Within SG4, a 2D sheet of CdBr₂ is found to have a conduction band minimum below the vacuum level of 3.67 eV.
Within HSE06, a (110) slab of Rb₂RhCo₂S₄ (Fmmm) (t_film = 9.8 Å) is found to have a conduction band minimum below the vacuum level of 2.94 eV.
A (100) slab of Sr₄SbBr₅ (C2/m) (t_film = 9.2 Å) was studied in r2SCAN, where its conduction band minimum below the vacuum level equals 1.79 eV.
A (110) slab of KAuC₂ (P4/mmm) (t_film = 14.9 Å) was studied in rVV10, where its conduction band minimum below the vacuum level equals 3.31 eV.
Within PBEsol, a (110) slab of RbNbS₃ (Cmc2₁) (t_film = 12.2 Å) is found to have a conduction band minimum below the vacuum level of 4.25 eV.
A (11-20) slab of BaBePH (P3m1) (t_film = 17.9 Å) was studied in r²SCAN+D4, where its conduction band minimum below the vacuum level equals 2.05 eV.
Within sX-LDA, the (11-20) surface of CaAlAsO (P63mc) (9.7 Å film) is found to have a conduction band minimum below the vacuum level of 2.63 eV.
Within r2SCAN, a (11-20) slab of InGa₃P₃As (R3m) (t_film = 7.9 Å) is found to have a conduction band minimum below the vacuum level of 3.96 eV.
Within r2SCAN, a (001) slab of pyrite-type LiO₂ (t_film = 9.6 Å) is found to have a conduction band minimum below the vacuum level of 4.71 eV.
Within HISS, a (010) slab of Ca₂HfPbO₆ (P2₁/c) (t_film = 8.7 Å) is found to have a conduction band minimum below the vacuum level of 3.89 eV.
Within r2SCAN, a (100) slab of Mg₂Cd₃STe₄ (Imm2) (t_film = 6.7 Å) is found to have a conduction band minimum below the vacuum level of 3.41 eV.
A (100) slab of YMoN₃ (Ama2) (t_film = 11.2 Å) was studied in r²SCAN+SOC, where its conduction band minimum below the vacuum level equals 2.88 eV.